DFT results

Task: estimate the r2SCAN+rVV10 result for a-Al0.4Hf0.31Nb0.29O1.945 (remark: a learned potential made the glass).
Answer: Cahill-Pohl minimum thermal conductivity at 300 K 1.0 W/(m K), Cahill-Pohl minimum thermal conductivity at high temperature 1.2 W/(m K), longitudinal speed of sound 5.44 km/s and transverse speed of sound 2.88 km/s

Task: estimate the r2SCAN+rVV10 result for a-Mg0.5Si0.5OxNy (N/(N+O) = 0.4) (remark: a learned potential made the glass).
Answer: Cahill-Pohl minimum thermal conductivity at 300 K 1.4 W/(m K), Cahill-Pohl minimum thermal conductivity at high temperature 1.8 W/(m K), longitudinal speed of sound 7.76 km/s and transverse speed of sound 4.33 km/s

Q: What does r2SCAN+rVV10 give for a-Sn0.6In0.4O1.8 (remark: a learned potential made the glass)?
A: The Cahill-Pohl minimum thermal conductivity at 300 K is 0.92 W/(m K), the Cahill-Pohl minimum thermal conductivity at high temperature is 1.0 W/(m K), the longitudinal speed of sound is 5.06 km/s and the transverse speed of sound is 2.59 km/s.

Task: estimate the r2SCAN+rVV10 result for amorphous La54Hf46 oxide (remark: a learned potential made the glass).
Answer: Cahill-Pohl minimum thermal conductivity at 300 K 0.74 W/(m K), Cahill-Pohl minimum thermal conductivity at high temperature 0.80 W/(m K), longitudinal speed of sound 4.40 km/s and transverse speed of sound 2.20 km/s

Q: What does r2SCAN+rVV10 give for a-Ge38In10Se52 (remark: a learned potential made the glass; its conductivities tend to be high)?
A: The Cahill-Pohl minimum thermal conductivity at 300 K is 0.37 W/(m K), the Cahill-Pohl minimum thermal conductivity at high temperature is 0.38 W/(m K), the longitudinal speed of sound is 2.89 km/s and the transverse speed of sound is 1.60 km/s.

Q: What does r2SCAN+rVV10 give for amorphous Sn58Zn23In19 oxide (remark: a learned potential made the glass)?
A: The Cahill-Pohl minimum thermal conductivity at 300 K is 0.95 W/(m K), the Cahill-Pohl minimum thermal conductivity at high temperature is 1.1 W/(m K), the longitudinal speed of sound is 5.24 km/s and the transverse speed of sound is 2.64 km/s.

Task: estimate the r2SCAN+rVV10 result for a-Te0.5Ag0.25Sb0.25 (remark: a learned potential made the glass; its conductivities tend to be high).
Answer: Cahill-Pohl minimum thermal conductivity at 300 K 0.30 W/(m K), Cahill-Pohl minimum thermal conductivity at high temperature 0.30 W/(m K), longitudinal speed of sound 2.57 km/s and transverse speed of sound 1.34 km/s

Task: estimate the r2SCAN+rVV10 result for a-B0.63H0.3N0.07 (density 1.746 g/cm³) (remark: a learned potential made the glass).
Answer: Cahill-Pohl minimum thermal conductivity at 300 K 1.8 W/(m K), Cahill-Pohl minimum thermal conductivity at high temperature 2.9 W/(m K), longitudinal speed of sound 9.35 km/s and transverse speed of sound 5.55 km/s

Q: What does r2SCAN+rVV10 give for amorphous Ga28Si20Ge8Se44 (remark: a learned potential made the glass; its conductivities tend to be high)?
A: The Cahill-Pohl minimum thermal conductivity at 300 K is 0.50 W/(m K), the Cahill-Pohl minimum thermal conductivity at high temperature is 0.52 W/(m K), the longitudinal speed of sound is 3.72 km/s and the transverse speed of sound is 2.15 km/s.

Task: estimate the r2SCAN+rVV10 result for amorphous Ge50Se29Te21 (remark: a learned potential made the glass; its conductivities tend to be high).
Answer: Cahill-Pohl minimum thermal conductivity at 300 K 0.34 W/(m K), Cahill-Pohl minimum thermal conductivity at high temperature 0.34 W/(m K), longitudinal speed of sound 2.71 km/s and transverse speed of sound 1.50 km/s

Task: estimate the r2SCAN+rVV10 result for a-In0.8Zr0.12Hf0.08O1.6 (remark: a learned potential made the glass).
Answer: Cahill-Pohl minimum thermal conductivity at 300 K 0.89 W/(m K), Cahill-Pohl minimum thermal conductivity at high temperature 0.99 W/(m K), longitudinal speed of sound 4.98 km/s and transverse speed of sound 2.47 km/s

Task: estimate the r2SCAN+rVV10 result for a-Hf0.61Si0.39O2 (remark: a learned potential made the glass).
Answer: Cahill-Pohl minimum thermal conductivity at 300 K 0.92 W/(m K), Cahill-Pohl minimum thermal conductivity at high temperature 1.0 W/(m K), longitudinal speed of sound 4.73 km/s and transverse speed of sound 2.61 km/s

Q: What does r2SCAN+rVV10 give for amorphous La52Hf48 oxide (remark: a learned potential made the glass)?
A: The Cahill-Pohl minimum thermal conductivity at 300 K is 0.74 W/(m K), the Cahill-Pohl minimum thermal conductivity at high temperature is 0.80 W/(m K), the longitudinal speed of sound is 4.32 km/s and the transverse speed of sound is 2.20 km/s.

Task: estimate the r2SCAN+rVV10 result for a-Si0.75La0.11Ba0.08K0.06O1.775 (remark: a learned potential made the glass).
Answer: Cahill-Pohl minimum thermal conductivity at 300 K 0.84 W/(m K), Cahill-Pohl minimum thermal conductivity at high temperature 0.92 W/(m K), longitudinal speed of sound 4.66 km/s and transverse speed of sound 2.67 km/s

Q: What does r2SCAN+rVV10 give for a-C31H7O6Si56 (density 2.171 g/cm³) (remark: a learned potential made the glass)?
A: The Cahill-Pohl minimum thermal conductivity at 300 K is 1.2 W/(m K), the Cahill-Pohl minimum thermal conductivity at high temperature is 1.5 W/(m K), the longitudinal speed of sound is 7.60 km/s and the transverse speed of sound is 4.78 km/s.

Task: estimate the r2SCAN+rVV10 result for amorphous Zr47La28Y25 oxide (remark: a learned potential made the glass).
Answer: Cahill-Pohl minimum thermal conductivity at 300 K 0.92 W/(m K), Cahill-Pohl minimum thermal conductivity at high temperature 1.0 W/(m K), longitudinal speed of sound 5.39 km/s and transverse speed of sound 2.76 km/s

Task: estimate the r2SCAN+rVV10 result for a-Ti0.67Si0.21Hf0.12O2 (remark: a learned potential made the glass).
Answer: Cahill-Pohl minimum thermal conductivity at 300 K 1.1 W/(m K), Cahill-Pohl minimum thermal conductivity at high temperature 1.3 W/(m K), longitudinal speed of sound 5.86 km/s and transverse speed of sound 3.22 km/s

Task: estimate the r2SCAN+rVV10 result for amorphous Ta75Ti14Hf11 oxide (remark: a learned potential made the glass).
Answer: Cahill-Pohl minimum thermal conductivity at 300 K 0.80 W/(m K), Cahill-Pohl minimum thermal conductivity at high temperature 0.86 W/(m K), longitudinal speed of sound 4.11 km/s and transverse speed of sound 2.27 km/s

Q: What does r2SCAN+rVV10 give for a-Ge48In13Se27Te12 (remark: a learned potential made the glass; its conductivities tend to be high)?
A: The Cahill-Pohl minimum thermal conductivity at 300 K is 0.41 W/(m K), the Cahill-Pohl minimum thermal conductivity at high temperature is 0.42 W/(m K), the longitudinal speed of sound is 3.21 km/s and the transverse speed of sound is 1.77 km/s.

Task: estimate the r2SCAN+rVV10 result for a-Ta0.84Hf0.16O2.42 (remark: a learned potential made the glass).
Answer: Cahill-Pohl minimum thermal conductivity at 300 K 0.80 W/(m K), Cahill-Pohl minimum thermal conductivity at high temperature 0.86 W/(m K), longitudinal speed of sound 4.26 km/s and transverse speed of sound 2.29 km/s

Task: estimate the r2SCAN+rVV10 result for a-Zn0.45In0.34Sn0.21O1.38 (remark: a learned potential made the glass).
Answer: Cahill-Pohl minimum thermal conductivity at 300 K 0.91 W/(m K), Cahill-Pohl minimum thermal conductivity at high temperature 1.0 W/(m K), longitudinal speed of sound 5.05 km/s and transverse speed of sound 2.44 km/s

Task: estimate the r2SCAN+rVV10 result for amorphous In59Zn41 oxide (remark: a learned potential made the glass).
Answer: Cahill-Pohl minimum thermal conductivity at 300 K 0.88 W/(m K), Cahill-Pohl minimum thermal conductivity at high temperature 0.97 W/(m K), longitudinal speed of sound 4.88 km/s and transverse speed of sound 2.40 km/s

Task: estimate the r2SCAN+rVV10 result for a-Ti0.6Si0.2La0.14Hf0.06O1.93 (remark: a learned potential made the glass).
Answer: Cahill-Pohl minimum thermal conductivity at 300 K 1.1 W/(m K), Cahill-Pohl minimum thermal conductivity at high temperature 1.2 W/(m K), longitudinal speed of sound 5.73 km/s and transverse speed of sound 3.01 km/s

Q: What does r2SCAN+rVV10 give for a-C0.78H0.22 (density 1.854 g/cm³) (remark: a learned potential made the glass)?
A: The Cahill-Pohl minimum thermal conductivity at 300 K is 1.7 W/(m K), the Cahill-Pohl minimum thermal conductivity at high temperature is 2.7 W/(m K), the longitudinal speed of sound is 9.45 km/s and the transverse speed of sound is 5.51 km/s.

Task: estimate the r2SCAN+rVV10 result for a-Sb32Si13Te55 (remark: a learned potential made the glass; its conductivities tend to be high).
Answer: Cahill-Pohl minimum thermal conductivity at 300 K 0.23 W/(m K), Cahill-Pohl minimum thermal conductivity at high temperature 0.23 W/(m K), longitudinal speed of sound 2.17 km/s and transverse speed of sound 1.17 km/s

Q: What does r2SCAN+rVV10 give for a-Ge26S13Se61 (remark: a learned potential made the glass; its conductivities tend to be high)?
A: The Cahill-Pohl minimum thermal conductivity at 300 K is 0.25 W/(m K), the Cahill-Pohl minimum thermal conductivity at high temperature is 0.26 W/(m K), the longitudinal speed of sound is 2.14 km/s and the transverse speed of sound is 1.17 km/s.

Q: What does r2SCAN+rVV10 give for a-Hf0.5La0.39Si0.11OxNy (N/(N+O) = 0.13) (remark: a learned potential made the glass)?
A: The Cahill-Pohl minimum thermal conductivity at 300 K is 0.81 W/(m K), the Cahill-Pohl minimum thermal conductivity at high temperature is 0.88 W/(m K), the longitudinal speed of sound is 4.59 km/s and the transverse speed of sound is 2.35 km/s.

Q: What does r2SCAN+rVV10 give for amorphous Ge75Nb18Bi7 oxide (remark: a learned potential made the glass; the cells have voids)?
A: The Cahill-Pohl minimum thermal conductivity at 300 K is 0.64 W/(m K), the Cahill-Pohl minimum thermal conductivity at high temperature is 0.67 W/(m K), the longitudinal speed of sound is 3.61 km/s and the transverse speed of sound is 2.06 km/s.

Task: estimate the r2SCAN+rVV10 result for amorphous Y36Zr35La29 oxide (remark: a learned potential made the glass).
Answer: Cahill-Pohl minimum thermal conductivity at 300 K 0.87 W/(m K), Cahill-Pohl minimum thermal conductivity at high temperature 0.97 W/(m K), longitudinal speed of sound 5.05 km/s and transverse speed of sound 2.66 km/s

Q: What does r2SCAN+rVV10 give for amorphous Ge17Se68Te15 (remark: a learned potential made the glass; its conductivities tend to be high)?
A: The Cahill-Pohl minimum thermal conductivity at 300 K is 0.24 W/(m K), the Cahill-Pohl minimum thermal conductivity at high temperature is 0.24 W/(m K), the longitudinal speed of sound is 2.09 km/s and the transverse speed of sound is 1.12 km/s.

Task: estimate the r2SCAN+rVV10 result for a-Al0.58Hf0.42O1.71 (remark: a learned potential made the glass).
Answer: Cahill-Pohl minimum thermal conductivity at 300 K 1.2 W/(m K), Cahill-Pohl minimum thermal conductivity at high temperature 1.4 W/(m K), longitudinal speed of sound 5.94 km/s and transverse speed of sound 3.21 km/s

Task: estimate the r2SCAN+rVV10 result for a-Si0.94Zr0.06O2 (remark: a learned potential made the glass).
Answer: Cahill-Pohl minimum thermal conductivity at 300 K 0.99 W/(m K), Cahill-Pohl minimum thermal conductivity at high temperature 1.1 W/(m K), longitudinal speed of sound 5.61 km/s and transverse speed of sound 3.39 km/s